formula	symmetry	functional	remark	energy of mixing from Ti2AlN and Ti2AlC in the P63/mmc structure [meV/atom]
Al6Ti12C5N	P-31m	r²SCAN+rVV10	doubtful: it includes the strain energy of another functional's geometry	-5.730